| Crystal | Symmetry | Case | Theory | Remark | Result |
|---|---|---|---|---|---|
| cubic scandium trialuminide | Pm-3m | isolated 0.71 nm thick (111) slab, thickness: 3 atomic layers, adsorbate: F (ordered, top side only), coverage: 3.5 atoms/nm² | r²SCAN | - | DOS(E_F) normalised by the number of atoms in the conductor 0.387 states/(eV atom) |
| O-transfer channel of the gas-phase RuO4 + CO reaction leading to RuO3 + CO2 | - | - | PBE0-D3(BJ)//ωB97X-D3(BJ) | the same calculation in ωB97M-V missed its lab check on transition metals' reaction enthalpies | enthalpy of reaction at 298 K -189.5 kJ mol⁻¹ |